Computed values

Task: estimate the GGA-PBEsol result for C replacing N (next to 1 Ge and 2 Si) in ordered Ge0.5Si2.5N4 [I-4] (1 of 16 replaced).
Answer: net μ_spin per cell 1 μ_B and largest atomic spin magnetic moment 0.347 μ_B

Task: estimate the LDA result for Zn substituting for Ga in In3GaO6 [R3] (1 in 4).
Answer: net μ_spin per cell 1 μ_B and largest atomic spin magnetic moment 0.129 μ_B

Q: What does r2SCAN+rVV10 give for a neutral missing Al atom (site 2 of 3) in InGa2Al3N6 [P3m1] (36-site supercell) (remark: doubtful: the moment doesn't fit the electron count, so bands are partly filled on this k-mesh)?
A: The net μ_spin per cell is 2.75 μ_B and the largest atomic spin magnetic moment is 0.494 μ_B.

Q: What does GGA-PBE give for F replacing O in lead(II) metasilicate (PbSiO3) [Pm-3m] (1 of 24 replaced) (remark: doubtful)?
A: The net μ_spin per cell is 0.389 μ_B and the largest atomic spin magnetic moment is 0.018 μ_B.